Calculated properties

## alpha-quartz SiO2 (space group P3221), vanadium-on-silicon substitution, charge -1, spin 1, about C2 symmetry, nucleus: V with 4 O at 1.86 Å, part of the defect and with the most spin
DFT-HSE06 results
remark: transition-metal guests' couplings missed their lab check; the orbital term is left out, and may be large
principal ⁵¹V hyperfine coupling constant of smallest magnitude: -124 MHz
⁵¹V principal hyperfine parameter Aii of intermediate magnitude: -126 MHz
principal ⁵¹V hyperfine coupling constant of largest magnitude: -128 MHz
core-electron contribution to the ⁵¹V Fermi contact coupling: -228 MHz

## bare Si(100), with buckled dimers (p(2×2)), one impact of a neutral 25 eV Ar atom, incident along the normal, aimed at a point 0.1 Å from the highest Si atom, on a line that passes 0.10 Å from Si at the top and 1.82 Å from Si 1.4 Å below the top, slab at 0 K, at the moment of the greatest force on the projectile
DFT-r2SCAN results
remark: not checked against measurements; one trajectory, not a mean
E_pot relative to the resting slab plus the isolated projectile: 9.76 eV

## calcium indium nitride Ca4In2N (space group I41/amd), DFT-r2SCAN optimised crystal structure
PBEsol + Boltzmann transport with a constant mean free path results
remark: the same calculation in r2SCAN missed its lab check; so anisotropic that a polycrystal's value can lie far from the mean
effective carrier density derived from the magnitude of the averaged Hall coefficient at 295 K: 0.443 ×10²² cm⁻³
295 K Hall mobility per nm of MFP: 4.03 cm² V⁻¹ s⁻¹

## α-Al2O3 (space group R-3c), fluorine-on-oxygen substitution, charge +1, C2 symmetry, atom: the defect's F, with 4 Al as neighbours
DFT-r2SCAN results
highest single-atom vibrational wavenumber with all other atoms frozen: 407 cm-1
ν̃_E (intermediate-stiffness axis, all other atoms fixed): 356 cm-1
Einstein wavenumber along the softest principal axis (all other atoms fixed): 304 cm-1

## a-InGaZnO4 model prepared by cooling at 270 K/ps, O atom (of a hydroxyl; neighbours In at 2.15 Å (which has 6 O), In at 2.23 Å (5 O); H at 0.963 Å; 0.96 Å from the defect) at interstitial H (charge -1; as a hydroxyl; nearest metals In at 2.7 Å, In at 2.8 Å, Ga at 3.2 Å, In at 3.5 Å and Zn at 3.5 Å)
LAK ΔSCF on r²SCAN geometries results
remark: a learned potential made the glass; it may ionize in a larger cell; metals trap two of the electrons, and in HSE06 such forms are almost never as stable as charge +1; without the cell's charged background, about 0.2 eV higher per unit of positive charge
O 1s binding energy relative to the average for oxygen in the defect-free film: 0.70 eV

## gas-phase reaction Ni(MeCp)2 + H2O → Ni(MeCp)(OH) + MeCpH
ωB97M-V//PBE0-D3(BJ) results
remark: not checked against measurements; unsure, as CCSD(T) disagrees
ΔH_rxn at 298 K: 93.4 kJ mol⁻¹
ΔG (298 K, 1 bar): 80 kJ mol⁻¹
ΔG (500 K, 1 bar): 70 kJ mol⁻¹
ΔG (700 K, 1 bar): 60 kJ mol⁻¹

## bare Ru(0001), reaction Mo(cht)(CO)3 → Mo(cht)(CO)2* + CO* (Mo(cht)(CO)3 = tricarbonyl(cycloheptatriene)molybdenum), 1.01 nm² cell
optB88-vdW//r²SCAN+rVV10 results
remark: r2SCAN+rVV10 missed its lab check on barriers; a higher saddle may lie on the way; a lower path may exist
ETS relative to the separated reactants: -3.54 eV

## MoI3 on the Si-terminated (110) surface of Mo3Si
detailed balance with unit sticking on rev-vdW-DF2 results
remark: this method missed its lab check on binding energies
base-10 logarithm of the desorption rate constant in s⁻¹ at 200 °C: -37.1
base-10 logarithm of the desorption rate constant in s⁻¹ at 300 °C: -27.4
base-10 logarithm of the desorption rate constant in s⁻¹ at 400 °C: -20.7

## monoclinic HfO2, iron-on-hafnium substitution, most stable configuration of each charge state
DFT-r2SCAN results
remark: the supercell may bias an open shell's anisotropy; not checked against measurements
lowest principal value of the elastic dipole tensor for q = -2, EF = E_VBM (positive = expansive): -1.0 eV
median eigenvalue of Pij for q = -2 and EF = Ev (positive = lattice expansion): 1.2 eV
most positive principal value of the elastic dipole tensor for charge state -2, Fermi level pinned at the VBM (positive for an expansive defect): 9.0 eV

## β-Si3N4(0001) with OH and NH coverages of 6.0 and 6.0 nm⁻², etch step (*N)2(*NH)SiF + HF(g) → (*N)(*NH)SiF2 + *NH (HF breaking the Si-N back bond (to *N)), periodic slab with a lateral area of 1.50 nm²
r²SCAN+rVV10 results
remark: one edge is a state of the slab's back; the surface is metastable, as it has a lower form
calculated initial thin-slab band gap including surface states: 4.62 eV
calculated thin-slab band gap including surface states with the products adsorbed: 4.64 eV

## the gas-phase reaction Al(nBu)Cl2 → AlCl2 + nBu
a collision-limit estimate on CCSD(T)//PBE0-D3(BJ) results
remark: not checked against measurements
upper bound on log10(k∞/s⁻¹) at 200 °C: -16.9
upper bound on log10(k∞/s⁻¹) at 300 °C: -10.4
upper bound on log10(k∞/s⁻¹) at 400 °C: -5.9

## the aqueous cleavage of the Si-O bond of Si(OH)-O at a bridgehead of the cage Si(OSiH2O)3SiH (a cluster model of SiO2) by OH⁻, 3 further explicit waters, etchant at 1 mol/L, associative path
r²SCAN-D4/SMD//B3LYP-D4 results
remark: this method missed its lab check
G_rel of the reactant complex (RC) at 25 °C, with the infinitely separated reactants set to zero: -19.5 kJ mol⁻¹
ΔG‡(TS1) relative to separated reactants (Si–O formation + 2 H transfers, 25 °C): 38.5 kJ mol⁻¹
Gibbs free energy of the intermediate (adduct) relative to the separated reactants at 25 °C: 3.0 kJ mol⁻¹
ΔG_TS2 relative to the free reactants (Si-O breaking, T = 25 °C): 18.4 kJ mol⁻¹
relative free energy of the product complex (PC) at 25 °C, with the sum of the isolated reactants set to zero: -34.5 kJ mol⁻¹

## SiO2 deposited on Si(001), IF1
DFT-r2SCAN results
remark: one small model of the interface; the same calculation in HSE06 missed its lab check
ΔEV = EV(Si) − EV(a-SiO2): 3.01 eV
conduction band edge offset between Si and amorphous SiO2 (positive when the Si edge is lower): 2.59 eV

## borophosphosilicate glass with a 3:2:14 molar ratio of boron to phosphorus to silicon (model composition Si28B6P4O75), reaction Si-O + H2O → Si-OH + H-O of one molecule with one Si-O bond, search over bonds of this kind, lowest result
rev-vdW-DF2 on r²SCAN+rVV10 geometries results
remark: the same calculation in r2SCAN+rVV10 missed its lab check on reaction energies; the glass is a bond-switching model
ΔE_rxn (vs. free molecule + empty glass, negative = favourable): -0.47 eV

## SiCl3OCH(CH3)2* → CH3CH(CH3)O* + SiCl3* on Si-terminated C54-TiSi2(111)
optB88-vdW//rev-vdW-DF2 results
remark: not checked against measurements
reaction energy for separately adsorbed reactants and products: -0.31 eV

## Ge-H scission by HF2⁻ (aq., Ge(SiH3)2(OH)-H cluster for SiGe), adduct-free direct pathway, 1 M etchant, 3 added explicit waters
ωB97M-V/C-PCM//B3LYP-D4 results
remark: this method missed its lab check
G_rel of the reactant complex (RC) at 25 °C, with the infinitely separated reactants set to zero: 22.3 kJ mol⁻¹
Gibbs free energy of activation for Ge–F bond formation, Ge–H bond cleavage and H transfer at 25 °C relative to the separated reactants: 110.7 kJ mol⁻¹
relative free energy of the product complex (PC) at 25 °C, with the sum of the isolated reactants set to zero: -10.1 kJ mol⁻¹